Simulation summary

InGaO3 II
functional: PBEsol+D3
computed minimum direct energy gap: 1.713 eV
observed: InGaO3 (β-Ga2O3 type, C2/m): band gap 3.3 eV (approximate)